Computed values

Calculations on the reaction O-[C4H12NSi]* + HfI4 → O-HfI3* + [C4H12NSi]I at a full inhibitor layer of bis(dimethylamino)dimethylsilane (bound by SiMe2(NMe2)2 + H* → SiC4H12N* + C2H7N; 2.1 per nm²), less one molecule per cell, on OH-terminated amorphous SiO₂ (4.1 OH nm⁻²) (surface cell area 1.45 nm²) with HSE06-D3(BJ)//r2SCAN+rVV10 (remark: not checked against measurements; one patch of a glass that a learned potential made; the reference layer relaxed to a lower form; the slab has a lower form) yield an E_TS − E(separated reactants) of 0.63 eV, an activation barrier relative to the adsorbed state of 1.75 eV, a reaction energy to the adsorbed products, relative to the separated reactants of -0.59 eV and a reaction energy including product desorption, relative to the separated reactants of 0.21 eV.
With rev-vdW-DF2//r2SCAN+rVV10, we obtain for the reaction O-H* + Mo(MeCp)(CO)2(NO) → O-Mo(CO)2(NO)* + MeCpH (Mo(MeCp)(CO)2(NO) = dicarbonyl(methylcyclopentadienyl)(nitrosyl)molybdenum) at a full inhibitor layer of (dimethylamino)trimethylsilane (bound by SiMe3(NMe2) + H* → SiC3H9* + C2H7N; 2.7 per nm²) on OH-terminated amorphous Al₂O₃ (7.2 OH nm⁻²) (surface cell area 1.11 nm²) (remark: not checked against measurements; from a constrained structure, not a true saddle; one patch of a glass that a learned potential made; the slab has a lower form) an E_TS − E(separated reactants) of 1.94 eV, an activation barrier relative to the adsorbed state of 2.59 eV and a ΔE_TS, inhibited minus uninhibited surface, each at its best site of 1.64 eV.